| formula | symmetry | theory | result |
|---|---|---|---|
| MnSe | R32, #155 | PBE | magnetic moment per atom 0.00 μB/atom |
| CsTlHfO3 | I4mm | r2SCAN | D<sub>calc</sub> 6.95 g cm⁻³; cohesive energy of the solid 5.40 eV per atom |